Computed values

Task: estimate the PBEsol, Reuss's bound at 300 K result for InMgDy [P6̄2m, #189].
Answer: BR (300 K, PBEsol) 56.7 GPa

Q: What does PBEsol, Reuss's bound at 300 K give for Rh₈ThLuB₈ [P4̄m2, #115]?
A: The BR (300 K, PBEsol) is 245.8 GPa.

Task: estimate the PBEsol, Reuss's bound at 300 K result for NbTaBaO₆ [P3̄, #147].
Answer: BR (300 K, PBEsol) 79.4 GPa

Q: What does PBEsol, Reuss's bound at 300 K give for Pb₃Hg₃Y₂ [Pmmm, #47]?
A: The BR (300 K, PBEsol) is 59.1 GPa.